Computed values

crystal	case	theory	remark	reaction energy of filling the O vacancy (negative if favourable) (from ½Cl2, charge 0 when empty and +1 when filled, Fermi level at the conduction band minimum) [eV]	reaction energy of filling the O vacancy (negative if favourable) (from ½Cl2, charge +2 when empty and +1 when filled, Fermi level at the conduction band minimum) [eV]
Cl on O's site in amorphous InGaZnO4	at an O site originally bonded to Zn at 1.97 Å, Ga at 2.01 Å, In at 2.11 Å, In at 2.54 Å	r2SCAN	a learned potential made the glass; not checked against measurements; one site in one model	-2.33	-2.31